Ge-Si bond oxidation by H2O2 + HF in water (SiGe, cluster model Ge(SiH3)(OH)2-SiH3), microsolvated by 3 additional waters, 1 M etchant with its components preassociated, oxidation via a stepwise route; PBE0-D3(BJ)/SMD//B3LYP-D4 (remark: this method missed its lab check; ωB97M-V's barriers for Ge and SiGe are far above those from measured etch rates); Gibbs energy of activation at 25 °C taken as the largest increase from the reactants or any preceding minimum 58.2 kJ/mol; decadic logarithm of the Eyring–Polanyi rate per bond in s⁻¹ at 25 °C with the pre-formed etchant complex at 1 mol dm⁻³ 2.6
midpoint of the γ-line for 1/6[11-2] slip on (111) in a disordered fcc Cu0.75Ag0.25 solid solution, unsegregated; PBEsol on r2SCAN geometries (remark: not checked against measurements); generalised stacking fault energy 140 mJ/m²
one Sc atom on free-standing monolayer 1H-WSe2 with one W vacancy; r2SCAN+rVV10 (remark: not checked against measurements; leaving the opening costs more); energy barrier for passing through the monolayer from its lowest-energy site 4.66 eV
OH-terminated amorphous HfO2 (6.7 OH nm⁻²), tetrakis(dimethylamido)hafnium adsorbed on a full inhibitor layer of benzenethiol (bound by PhSH + OH* → C6H5S* + H2O; 4.2 per nm²), A = 1.19 nm² per cell; rev-vdW-DF2//r2SCAN+rVV10 (remark: not checked against measurements; one patch of a glass that a learned potential made); non-dissociative adsorption energy (negative if bound) -0.69 eV
the gas-phase reaction SeMeCl → SeCl + Me; PBE0-D3(BJ); initial-state Se-C bond length for the ligand that is lost 1.932 Å; summed Wiberg-Mayer bond order to the departing ligand 1.02; relaxed force constant of the breaking bond 261 N/m; Bader fragment charge of the leaving ligand before dissociation -0.04 e; non-ZPE-corrected dissociation energy to fragments in their unrelaxed geometries 308 kJ/mol
clean Si(001)-(2×1), reaction SiH4(g) → SiH3* + H* (dissociative adsorption; SiH3 goes to the As atom and H to the Si atom) at the two atoms of one dimer (bare Si and bare As), A = 2.36 nm² per surface cell; transition-state theory on r2SCAN+rVV10 (remark: this method missed its lab check on barriers); lg(r/s⁻¹) per free surface site, gas → TS, 1 Torr, 400 °C 0.5; lg(r/s⁻¹) per free surface site, gas → TS, 1 Torr, 600 °C 1.2; lg(r/s⁻¹) per free surface site, gas → TS, 1 Torr, 800 °C 1.6; lg(r/s⁻¹) per free surface site, gas → TS, 1 Torr, 1000 °C 2.0
clean W(110), N atom (bonded to 4 W of the surface) of adsorbed atomic N, areal coverage of 0.88 per square nanometer; RPBE ΔSCF on r2SCAN+rVV10 geometries (remark: its lab check passed, but had no case like this); nitrogen 1s electron binding energy below the Fermi level after calibration against a single experimental peak 396.78 eV
clean Ru(0001), Cl atom (bonded to 3 Ru of the surface; one of 2 alike) of the adsorbed product of the step MoO2Cl* → MoO2* + Cl* (earlier: MoO2Cl2 dissociates at its bond to Cl), areal coverage of 0.99 per square nanometer; PBEsol ΔSCF on r2SCAN+rVV10 geometries (remark: its lab check passed, but had no case like this; the product may have lower forms); chlorine 2p3/2 electron binding energy below the Fermi level after calibration against a single experimental peak 198.91 eV
Si2Cl6 adsorbed on Si-terminated ZrSi2(021) (axes c < a < b); rev-vdW-DF2 (remark: this method missed its lab check on binding energies); adsorption free energy in the harmonic approximation at 200 °C and 10 Pa 0.79 eV; adsorption free energy in the harmonic approximation at 300 °C and 10 Pa 1.05 eV; adsorption free energy in the harmonic approximation at 400 °C and 10 Pa 1.31 eV
C [Fd-3m], Li on C's site, charge +1, 2 unpaired electrons, Li relaxed off the site; PBEsol (partly with r2SCAN force constants) + T-matrix (remark: not checked against measurements; leaves out scattering by the defect's spin or reorientation; from a small supercell, whose images affect the defect strongly; rough, as a distortion around the defect is nearly unstable); phonon frequency at the scattering resonance 7.2 THz
isolated neutral Y–Sn atom pair, lowest electronic state found, relative to the separated-atom limit; scalar-relativistic r2SCAN (remark: not checked against measurements); interaction energy at a separation of 2.2 Å 0.257 eV; interaction energy at a separation of 2.4 Å -1.066 eV; interaction energy at a separation of 2.6 Å -1.820 eV
cleavage of the Al–N bond by aqueous F⁻ in the Al(OH)2(H2O)-NHAl(OH)2(H2O) cluster model of AlN, 1 M etchant, 3 more waters treated explicitly, bond from the metal to the incoming group forms first; PBE0-D3(BJ)/SMD//B3LYP-D4 (remark: this method missed its lab check; includes the metal's uptake of water; the metal may hold too few waters; forms with a further bridge, which can be much lower, were left out); complexation free energy at 25 °C (reactant complex minus separated reactants) -6.9 kJ/mol; Gibbs free energy of the first transition state (Al-F bond formation and 2 H transfers) relative to the separated reactants at 25 °C 25.2 kJ/mol; intermediate free energy referenced to the free reactants (bond not yet broken, entering group other than water bonded to the metal, 25 °C) -36.1 kJ/mol; free energy of the second transition state (Al–N bond breaking) relative to the isolated reactants at 25 °C 19.0 kJ/mol; ΔG of the product complex vs. separated reactants (25 °C) -67.6 kJ/mol
InGaZnO4 (amorphous), O atom (bonded to 3 Ga; 2.84 Å from the defect) at interstitial H (charge -1; as H on metal; nearest metals In at 1.9 Å, In at 1.9 Å, Ga at 2.8 Å, Ga at 2.8 Å and Zn at 3.2 Å); LAK on r2SCAN geometries (remark: such values missed their lab check; a learned potential made the glass; usually not the lowest form at this charge; includes a lasting rearrangement of the glass); ¹⁷O quadrupole coupling C_Q (eQV_zz/h) 6.02 MHz
substitutional fluorine impurity (F_O) in an amorphous oxide of In and Ga in the atomic ratio 3:1, threefold O site in the pristine host, with Ga at 1.82 Å and In at 2.23 and 2.24 Å; r²SCAN (remark: a learned potential made the glass; not checked against measurements; one site in one model; in a larger cell the conduction band may take its electrons); E_CBM - E(1+/1-) -1.59 eV
gas-phase reaction SiF3(OiPr) → SiF3(OH) + propene; ωB97M(2)//PBE0-D3(BJ) (remark: not checked against measurements); ΔH_298K for the reaction 65.0 kJ/mol
alpha-Al2O3, Au(Al) center, charge state -2, off-center Au, free-carrier scattering neglected, defect concentration 1×10²⁰ cm⁻³, directionally averaged; r2SCAN + T-matrix and Boltzmann transport (remark: this method missed its lab check on dopants that give free carriers; the defect's scattering is probably a little low); κ_L reduction at 300 K 38 %; additional thermal resistivity at 300 K 16 m K/kW